Computed values

P21/c monoclinic phase of Hf<sub>0.5</sub>Zr<sub>0.5</sub>O<sub>2</sub> with Gd dopants at 6.25% of cation sites and charge-neutralizing O vacancies at 1.56% of sites, in-plane lattice fixed to the polar phase's (001) plane at +3% biaxial strain, most stable orientation of this phase, one Hf<sub>15</sub>Zr<sub>15</sub>Gd<sub>2</sub>O<sub>63</sub> special quasirandom structure; r²SCAN+rVV10; density (ρ): 7.790 g/cm^3; effective phonon frequency of the polar modes: 334 cm⁻¹